First-principles data

Formula, Symmetry, Case, Functional, Remark, Result
bare RuAl (110) substrate, -, "surface Ru atom (bonded to 6 Al and 4 Ru, and to O of the adsorbate; level with the adsorbate-free surface's top heavy atom) beside intact adsorbed Si(OEt)4, coverage 1.00 per nm²", RPBE ΔSCF on r²SCAN+rVV10 geometries, "its lab check passed, but had no case like this; its calibration, in a metal, may not carry over; at best metastable, as a reacted form is lower", "core-level Ru 3d5/2 binding energy (from the Fermi level, calibrated to one measured line) 278.75 eV"
gas-phase protolysis MoH2Cp2 + HCOOH → MoH2(HCOO)Cp + CpH, -, -, ωB97X-D3(BJ), -, H-C distance (new bond in the second product) 1.11 Å; H-C Mayer bond order (new bond in the second product) 0.92
amorphous SiO2 with a surface F coverage of 4.1 nm⁻², -, "etch step (*O)SiF3 + CH3F(g) → *OCH3 + SiF4(g) (CH3F breaking the last Si-O back bond; once the site has reacted with 1 HF), at the Si that starts bonded to F at 1.56, F at 1.57, F at 1.57 and O at 1.61 Å, whose 1.61 Å bond breaks, 1.45 nm² cell", HSE06-D3(BJ)//r²SCAN+rVV10 with a ωB97M-V cluster correction, "not checked against measurements; one patch of a glass that a learned potential made; one site of one small amorphous model; the surface is metastable, as it has a lower form", "adsorption energy before reaction (negative if bound) -0.17 eV; reaction energy (from the separated reactants to the separated products) -0.03 eV; reaction energy (from the separated reactants to the adsorbed products, before desorption) -0.42 eV"
two-atom system of uncharged He and Ti in free space, -, "lowest electronic state found, head-on collision, by centre-of-mass energy", scalar-relativistic r²SCAN, not checked against measurements; r2SCAN's free Ti atom has a configuration that isn't the lowest in CCSD(T), distance of closest approach (at 1 eV) 1.565 Å; distance of closest approach (at 3 eV) 1.336 Å; distance of closest approach (at 10 eV) 1.077 Å; distance of closest approach (at 30 eV) 0.816 Å; distance of closest approach (at 100 eV) 0.548 Å
two-atom system of uncharged Si and Co in free space, -, "lowest electronic state found, positive if the Co end is positive", scalar-relativistic r²SCAN, -, dipole moment (1.8 Å apart) 0.91 D; dipole moment (2 Å apart) 1.24 D
aqueous cleavage of the Si-O bond of Si(OSi(OH)3)F2-OSi(OH)3 (a cluster model of SiO2) by water, -, "3 further explicit waters, in pure water, associative path", ωB97M-V/C-PCM//B3LYP-D4, this method missed its lab check; the change with temperature is unreliable, "log10 of the Eyring rate per bond in s⁻¹ (80 °C, in pure water) 4.2; log10 of the Eyring rate per bond in s⁻¹ (160 °C, in pure water) 4.1"
Cu, Fm-3m, "Al-N pair (Al on Cu's site and interstitial N), 108-site supercell, 1.85 Å apart, sharing 4 host neighbours, N beside 5 Cu", PBEsol on rescaled r²SCAN geometries, not checked against measurements, binding energy (positive if they attract) 0.346 eV
TiSi2, Fddd, "off-center H on Si's site, with a the shortest axis and c the longest", LAK + defect scattering theory, not checked against measurements, residual resistivity in the dilute limit (averaged over directions) 27.0 μΩ cm per at.%
Ru(CH3)Cl3 adsorbed on Ru(0001), -, -, optB88-vdW//rev-vdW-DF2, the same calculation in rev-vdW-DF2 missed its lab check, "formation energy (against Ru(s), CH4(g), HCl(g) and H2(g)) -2.74 eV"
"layered hexagonal (held flat) AlN with Y on 8.33% of the cation sites, with the dopants filling whole columns along c", -, "stress-free, Al44Y4N48 cell", PBEsol, not checked against measurements, energy relative to the wurtzite phase 240.0 meV per formula unit
"Cl-doped amorphous Ga-Zn-O (one Cl_O, Ga:Zn = 1:5)", -, "at an O site originally bonded to Ga at 1.82 Å, Zn at 1.94 Å, Zn at 2.07 Å, Zn at 2.11 Å, Fermi level at the conduction band minimum, against ½Cl2 and ½O2", r2SCAN, a learned potential made the glass; not checked against measurements; one site in one model, formation energy (charge +1) 1.97 eV
amorphous Al2O3 with 7.2×10¹⁴ OH/cm², -, "reaction O-H* + WF6 → O-WF5* + HF at a full inhibitor layer of acetic acid (bound by AcOH + OH* → C2H3O2* + H2O; 5.4 per nm²), less one molecule per cell,, 1.11 nm² cell, gas at 10 Pa", transition-state theory on rev-vdW-DF2//r²SCAN+rVV10, not checked against measurements; one patch of a glass that a learned potential made; the reference layer relaxed to a lower form; the slab has a lower form; with estimated vibrations, Arrhenius activation energy of the reaction from the adsorbed state (400 °C) 1.67 eV; log10 of the rate constant of the reaction from the adsorbed state in s⁻¹ (400 °C) -1.5; log10 of the reverse rate constant in s⁻¹ (400 °C) 8.2; log10 of the reaction probability per collision (400 °C) -15.3